With GGA-PBEsol, we obtain for tin magnesium fluoride (SnMg$_{2}$F$_{6}$) in P$\bar{6}$2m, #189 (-0.5% uniaxial strain along [0001]) a strain averaged over the two transverse directions of 0.123 %.
With WC, we obtain for BaWPO6 in P312 a density of states N(E) averaged over approximately E$_{F}$ ± 0.2 eV of 0.329 states/eV per atom.
With r²SCAN, we obtain for intermetallic W$_{2}$IrPt in Pmmm, #47 a density of states N(E) averaged over approximately E$_{F}$ ± 0.2 eV of 0.528 states/eV per atom, a mean Fermi velocity ⟨v$_{F}$⟩ of 5.097 10⁵ m/s, an isotropic shear modulus μ (Hill approximation) of 184.7 GPa, a polycrystalline Young's modulus (Hill) of 468.5 GPa, a VRH Poisson's ratio of 0.268 and an isotropic aggregate V$_{P}$ of 5.308 km s⁻¹.
Calculations on indium aluminum antimonide (In$_{3}$AlSb$_{4}$) in Amm2, #38 with WC (remark: doubtful: it includes the strain energy of another functional's geometry) yield a configurational energy (I$\bar{4}$2m ordering taken as zero) of 6.312 meV/atom.
With MACE-MPA-0 (machine-learned potential), we obtain for Ni3Sb4 in C2/m (remark: without LO-TO splitting) a highest-frequency Γ mode without LO–TO splitting of 188 cm⁻¹.
Calculations on barium silver aluminum fluoride (BaAgAlF$_{6}$) in P312, #149 (at 1.5 GPa) with r²SCAN yield an optical transition energy (median) of 14.63 eV.
With SCAN0, we obtain for C$_{18}$H$_{10}$Br$_{2}$N$_{2}$O$_{4}$ in P2$_{1}$/c, #14 a calculated min. direct gap of 0.515 eV.
With SOGGA, we obtain for scandium manganese gallium carbide (Sc$_{2}$Mn$_{2}$Ga$_{2}$C) in C2/m, #12 a density of states N(E) averaged over approximately E$_{F}$ ± 0.2 eV of 0.611 states/eV per atom.
With PET-OMat-S (machine-learned potential), we obtain for hafnium gallium silicide (Hf$_{2}$GaSi$_{2}$) in Immm, #71 (remark: without LO-TO splitting) a highest-frequency Γ mode without LO–TO splitting of 446 cm⁻¹.
With DFT-LDA, we obtain for intermetallic IrPt$_{5}$ in C2/m, #12 (at 16 GPa) a density of states N(E) averaged over approximately E$_{F}$ ± 0.2 eV of 1.489 states/eV per atom.
With GGA-PBEsol, we obtain for Mg4SeSTe2 in P1 (remark: doubtful) a directional harmonic mean hole mass ⟨1/m$_{h}$*⟩⁻¹ of 0.505 m0.
Calculations on Hf3Ge2 in P4/mbm (at 2.5 GPa) with GGA-PBEsol yield a density of states N(E) averaged over approximately E$_{F}$ ± 0.2 eV of 0.681 states/eV per atom.
Calculations on copper zirconium antimonide (CuZr$_{2}$Sb$_{3}$) in P$\bar{4}$m2, #115 with WC yield a density of states N(E) averaged over approximately E$_{F}$ ± 0.2 eV of 0.595 states/eV per atom.
With WC, we obtain for intermetallic Fe$_{14}$AlPb in Cmmm, #65 a density of states N(E) averaged over approximately E$_{F}$ ± 0.4 eV of 0.968 states/eV per atom, a spin polarization near E$_{F}$ of -2.05 % and a largest single-site spin moment (m$_{max}$) of 2.290 Bohr magnetons.
Calculations on barium palladium oxide (Ba$_{6}$Pd$_{5}$O$_{15}$) in R32, #155 with PET-OMat-S (machine-learned potential) (remark: without LO-TO splitting) yield a highest-frequency Γ mode without LO–TO splitting of 565 cm⁻¹.
With PBEsol+DMFT, we obtain for Ca2MnO3 in Immm a long-time d-shell moment in the paramagnet (maximum over sites) of 4.863 Bohr magnetons and a max. instantaneous d moment of 4.876 Bohr magnetons.
Calculations on Sn$_{4}$Ge$_{10}$SiC in P1, #1 (-2.25% biaxial strain in the (001) plane) with PET-OMAD-S (machine-learned potential) yield a strain energy E$_{s}$ of 8.541 meV/atom and a mean in-plane stress σ$_{∥}$ (positive = tensile) of -2.604 GPa.
Calculations on C$_{2}$H$_{5}$AsO$_{2}$ in P1, #1 (at 4 GPa) with rVV10 yield a density ρ of 2.480 g cm⁻³, an average nearest-neighbor distance of 1.239 angstrom and a ⟨d⟩ from the As site to its 3 NNs of 1.688 angstrom.
Calculations on intermetallic Be$_{8}$HfTa$_{3}$ in Fmmm, #69 with r²SCAN+SOC yield a volume of 11.7 Å³/atom.
Calculations on intermetallic NbWRuCu$_{5}$ in Pmm2, #25 with GGA-PBEsol yield a ΔH$_{f}$ of 0.29 eV atom⁻¹.
With MS2, we obtain for intermetallic InBi in P6$_{3}$/mmc, #194 a density of states N(E) averaged over approximately E$_{F}$ ± 0.2 eV of 0.558 states/eV per atom and a mean Fermi velocity ⟨v$_{F}$⟩ of 8.243 10⁵ m/s.
With rVV10, we obtain for C12H8Br2AuN4 in P-1, no. 2 (at a pressure of 2.5 GPa) (remark: doubtful: the average over energy may be far from the value at the Fermi level itself, and can even change the other way) a density of states N(E) averaged over approximately E$_{F}$ ± 0.4 eV of 0.104 states/eV per atom.
With HSE06+D3(BJ), we obtain for Re$_{2}$W$_{2}$S$_{5}$Te$_{3}$ in P3m1, #156 (+2% biaxial strain in the (0001) plane) a calculated band gap of 0.00 eV.
Calculations on Bi$_{4}$Sb$_{2}$Se$_{9}$ in Cm, #8 with PET-OMat-S+D3(BJ) (machine-learned potential) yield a volume of 27.7 Å³/atom.
With WC, we obtain for intermetallic Ti$_{4}$RuPd in P4/mmm, #123 a density of states N(E) averaged over approximately E$_{F}$ ± 0.2 eV of 0.711 states/eV per atom.
With HSE06+D3, we obtain for CSe$_{2}$ in P4$_{2}$/mnm, #136 a volume of 35.5 Å³/atom.
Calculations on lead sulfide (Pb$_{4}$S$_{3}$) in R$\bar{3}$m, #166 with r²SCAN yield a ΔH$_{f}$ of -0.45 eV atom⁻¹.
Calculations on silver gold gallium selenide (AgAuGa$_{2}$Se$_{4}$) in Fmm2, #42 with r²SCAN yield a density ρ of 6.394 g cm⁻³ and an average nearest-neighbor distance of 2.488 angstrom.
Calculations on barium iron oxide (Ba$_{2}$FeO$_{5}$) in I4mm, #107 (spins parallel) with HSE yield a largest single-site spin moment (m$_{max}$) of 2.482 Bohr magnetons.
Calculations on Sn$_{2}$HfSiO$_{8}$ in Pmmn, #59 with r²SCAN yield a lattice constant a of 6.543 angstrom, a length of lattice vector b of 6.563 angstrom, a c-axis lattice parameter of 6.167 angstrom, a density ρ of 7.173 g cm⁻³ and an average nearest-neighbor distance of 1.905 angstrom.
With rev-vdW-DF2, we obtain for In2Ga4TeS3Se2 in Cm (+1.5% shear strain between [010] and [001]) an electron band mass of 0.21 m0.
With PET-MAD-S 1.6 (machine-learned potential), we obtain for intermetallic HgMoIr$_{2}$ in P4/mmm, #123 an elastic constant C$_{44}$ of 79.40 GPa, a VRH Poisson's ratio of 0.316, an isotropic aggregate V$_{P}$ of 4.379 km s⁻¹, a shear sound speed (polycrystalline) of 2.269 km s⁻¹ and an elastic Debye temperature θ$_{D}$ of 301.2 K.